- Cs2MoBr2Cl4 [I4/mmm]: r2SCAN+U+rVV10 average net Bader charge per Cs atom 0.87 e, average net Bader charge per Mo atom 1.93 e, average net Bader charge per Br atom -0.60 e, average net Bader charge per Cl atom -0.62 e
- Mg5Rh6Al [#71]: r2SCAN average net Bader charge per Mg atom 1.59 e, average net Bader charge per Rh atom -1.64 e, average net Bader charge per Al atom 1.88 e
- TiSnF6 [C2/m]: r2SCAN average net Bader charge per Ti atom 2.55 e, average net Bader charge per Sn atom 1.76 e, average net Bader charge per F atom -0.72 e
- Sr2RhPt3Zn4 [#115]: r2SCAN average net Bader charge per Sr atom 1.43 e, average net Bader charge per Rh atom -0.60 e, average net Bader charge per Pt atom -1.19 e, average net Bader charge per Zn atom 0.33 e
- V4Ni15Cu [#123]: r2SCAN average net Bader charge per V atom 1.15 e, average net Bader charge per Ni atom -0.31 e, average net Bader charge per Cu atom 0.02 e
- BaIr2Si2 [#14]: r2SCAN average net Bader charge per Ba atom 1.34 e, average net Bader charge per Ir atom -1.85 e, average net Bader charge per Si atom 1.18 e
- Ti4CSb2N [#164]: r2SCAN average net Bader charge per Ti atom 1.48 e, average net Bader charge per C atom -2.10 e, average net Bader charge per Sb atom -0.94 e, average net Bader charge per N atom -1.93 e
- C14H13BN6ORuS [#2]: r2SCAN+rVV10 average net Bader charge per S atom 0.13 e
- Mg2ZrPd2 [#65]: r2SCAN average net Bader charge per Mg atom 1.16 e, average net Bader charge per Zr atom 1.48 e, average net Bader charge per Pd atom -1.90 e
- Cs2TlAg3Cl6 [#123]: r2SCAN+rVV10 average net Bader charge per Cs atom 0.87 e, average net Bader charge per Tl atom 0.73 e, average net Bader charge per Ag atom 0.52 e, average net Bader charge per Cl atom -0.67 e
- CuAgGa [#129]: r2SCAN average net Bader charge per Cu atom -0.11 e, average net Bader charge per Ag atom -0.09 e, average net Bader charge per Ga atom 0.20 e
- MgAgSb [#62]: r2SCAN average net Bader charge per Mg atom 1.59 e, average net Bader charge per Ag atom -0.34 e, average net Bader charge per Sb atom -1.25 e
- Sn4SiTe6 [#9]: r2SCAN+rVV10 average net Bader charge per Sn atom 0.67 e, average net Bader charge per Si atom 0.89 e, average net Bader charge per Te atom -0.60 e
- Sc3Mg3Rh2 [#189]: r2SCAN average net Bader charge per Sc atom 1.39 e, average net Bader charge per Mg atom 0.75 e, average net Bader charge per Rh atom -3.22 e
- MgHgSe2 [Cm]: r2SCAN+rVV10 average net Bader charge per Mg atom 1.66 e, average net Bader charge per Hg atom 0.41 e, average net Bader charge per Se atom -1.04 e
- TlGaCl5 [#2]: r2SCAN+rVV10 average net Bader charge per Tl atom 1.10 e, average net Bader charge per Ga atom 1.66 e, average net Bader charge per Cl atom -0.55 e
- C9H12N4O [P-1]: r2SCAN+rVV10 average net Bader charge per C atom 0.48 e, average net Bader charge per H atom 0.11 e, average net Bader charge per O atom -1.27 e, average net Bader charge per N atom -1.10 e
- K2SiTe3O12 [#166]: r2SCAN average net Bader charge per K atom 0.91 e, average net Bader charge per Si atom 3.36 e, average net Bader charge per Te atom 3.51 e, average net Bader charge per O atom -1.31 e
- Cs2SnI6 [Fm-3m]: r2SCAN+rVV10 average net Bader charge per Cs atom 0.84 e, average net Bader charge per Sn atom 1.33 e, average net Bader charge per I atom -0.50 e
- LiY3S4 [Pm-3m]: r2SCAN average net Bader charge per Li atom 0.91 e, average net Bader charge per Y atom 1.83 e, average net Bader charge per S atom -1.60 e
- neltnerite (CaMn6SiO12): r2SCAN+U average net Bader charge per Ca atom 1.59 e, average net Bader charge per Mn atom 1.85 e, average net Bader charge per Si atom 3.31 e, average net Bader charge per O atom -1.33 e
- AgF2 [#60]: r2SCAN+rVV10 average net Bader charge per Ag atom 1.27 e, average net Bader charge per F atom -0.63 e
- CuAu-I ordered In0.5Ga0.5As [#115]: r2SCAN+rVV10 average net Bader charge per In atom 0.82 e, average net Bader charge per Ga atom 0.77 e, average net Bader charge per As atom -0.80 e
- ScIr7 [Fm-3m]: r2SCAN average net Bader charge per Sc atom 1.63 e, average net Bader charge per Ir atom -0.23 e
- La8Ir3AsTe4 [#166]: r2SCAN+rVV10 average net Bader charge per La atom 1.55 e, average net Bader charge per Ir atom -1.88 e, average net Bader charge per As atom -1.69 e, average net Bader charge per Te atom -1.27 e
- Y2IrAuIn4 [Amm2]: r2SCAN average net Bader charge per Y atom 1.69 e, average net Bader charge per Ir atom -1.74 e, average net Bader charge per Au atom -1.54 e, average net Bader charge per In atom -0.02 e
- CdSe [#87]: r2SCAN+rVV10 average net Bader charge per Cd atom 0.82 e, average net Bader charge per Se atom -0.82 e
- Bi3Se4 [#65]: r2SCAN+rVV10 average net Bader charge per Bi atom 1.00 e, average net Bader charge per Se atom -0.75 e
- SrRhZn [P4/nmm]: r2SCAN average net Bader charge per Sr atom 1.26 e, average net Bader charge per Rh atom -0.92 e, average net Bader charge per Zn atom -0.34 e
- C5H18Cl3N5O3RuS [P21]: r2SCAN+rVV10 average net Bader charge per Cl atom -0.58 e
- EuAu3(CN)6·3H2O [#193]: r2SCAN+rVV10 average net Bader charge per Eu atom 2.17 e, average net Bader charge per Au atom 0.37 e, average net Bader charge per C atom 0.90 e, average net Bader charge per O atom -1.24 e, average net Bader charge per N atom -1.45 e, average net Bader charge per H atom 0.63 e
- SrCaAuSi3 [#69]: r2SCAN average net Bader charge per Sr atom 1.41 e, average net Bader charge per Ca atom 1.42 e, average net Bader charge per Au atom -1.38 e, average net Bader charge per Si atom -0.48 e